Calculated properties

optB88-vdW predicts that Al5Cu2NiCoRu (Amm2) (remark: doubtful: it includes the strain energy of another functional's geometry) has a ΔEf of -0.49 eV/atom. BEEF-vdW predicts that CoAu3Al6 (P3m1) (remark: doubtful: it includes the strain energy of another functional's geometry) has a ΔEf of -0.31 eV/atom. MACE-MPA-0 (machine-learned potential) gives AuScBa (P4/nmm) a ΔEf of -0.51 eV/atom. PBEsol+D3(BJ) predicts that SnMgCs2Te4 (I-42m) (remark: doubtful: it includes the strain energy of another functional's geometry) has a ΔEf of -0.79 eV/atom. HSE gives GaLa2Te (Cmcm) (remark: doubtful: it includes the strain energy of another functional's geometry) a ΔEf of -1.26 eV/atom. MACE-MPA-0 (machine-learned potential) gives Mo4V (C2/m) a ΔEf of -0.07 eV/atom. AM05 gives CoTi3Si2 (Pnnm) (remark: doubtful: it includes the strain energy of another functional's geometry) a ΔEf of -0.78 eV/atom. PET-OMat-S (machine-learned potential) gives Hg2Cd4SeSTe4 (C222) a ΔEf of -0.40 eV/atom.